Simulation summary

rhombohedral SnPt2Co2Sb in R3m by SCAN => density of states within about 0.2 eV of the Fermi level 0.442 states/eV per atom, spin polarisation near the Fermi level -17.72 %, largest spin moment on one atom 2.100 μB
FeB4 in Pnnm by DFT-LDA => density of states within about 0.2 eV of the Fermi level 0.319 states/eV per atom
rhombohedral WMnF6 in R-3, +1.6% biaxial strain parallel to (0001) by PW91 => density of states within about 0.2 eV of the Fermi level 0.827 states/eV per atom, spin polarisation near the Fermi level -100 %, largest spin moment on one atom 4.564 μB
rhombohedral ScSbSTe2 in R3m by PBE+D3(BJ) (remark: doubtful) => density of states within about 0.2 eV of the Fermi level 0.018 states/eV per atom
Pd6Ge2Si in P-62m, +3.6% biaxial strain in the (0001) plane by DFT (PBEsol) => density of states within about 0.2 eV of the Fermi level 0.266 states/eV per atom
HfTiB2 in P21/m, -0.5% biaxial strain in the (001) plane by SCAN => density of states within about 0.2 eV of the Fermi level 0.465 states/eV per atom
tetragonal Fe2LaSi2 in I4/mmm by DFT (PBE) => density of states within about 0.2 eV of the Fermi level 0.688 states/eV per atom
orthorhombic PdCoFeMn in Amm2 by DFT (PBE) => density of states within about 0.2 eV of the Fermi level 0.870 states/eV per atom, spin polarisation near the Fermi level -60.60 %, largest spin moment on one atom 3.476 μB